{"compound": "amorphous In-Ga-Zn-O (In:Ga:Zn = 3:1:1)", "system": "O atom (neighbours In at 2.04 Å (which has 4 O), In at 2.12 Å (5 O), In at 2.15 Å (5 O); 2.58 Å from the defect) at an O vacancy (charge +2; the missing O was bonded to 3 In; nearest metals In at 2.4 Å, In at 2.5 Å, In at 3.0 Å, Zn at 3.1 Å and In at 3.2 Å)", "method": "r2SCAN with a full core hole", "remark": "such values missed their lab check; a learned potential made the glass", "chemical shift of the O K absorption edge onset vs. the same atom with the defect absent [eV]": 0.16, "O K-edge XAS centroid shift vs. the same atom in the defect-free structure [eV]": -0.12}